{"compound": "Ti4CuAu3 intermetallic", "space_group": "#25", "method": "r²SCAN", "volumetric mass density [g cm⁻³]": 10.82, "ΔE vs. competing phases [meV/atom]": 20, "crystal binding energy relative to isolated atoms [eV atom⁻¹]": 4.49, "electronic DOS g(EF) [per eV per atom]": 0.69}
{"compound": "copper rhenium oxide (CuReO4)", "space_group": "#88", "experiment": "CuReO4 (phase not stated): density = 5.7 g/cm³", "method": "r2SCAN+U+rVV10", "volumetric mass density [g cm⁻³]": 6.73, "ΔE vs. competing phases [meV/atom]": 56}